Simulation summary

1. cubic Ca3PbF8 (space group Pm-3m), O substituting for F, 1 out of 16: PBE cell parameter a 5.623 Å, avg. dopant–NN distance (10 neighbors) 2.659 Å, atomic volume change ΔΩ/Ω_0 -1.141 %